{"compound": "Zr5C2N3", "space_group": "I4/mmm", "system": "(110) surface, 4.6 Å film", "method": "SOGGA", "density of states within about 0.2 eV of the Fermi energy [states/eV per atom]": 0.435}
{"compound": "CaZn2GaSi", "space_group": "I-4m2", "system": "Cd substituting for Ga, 1 in 5", "method": "GGA-PBEsol", "substitution energy E_sub [eV]": 0.43}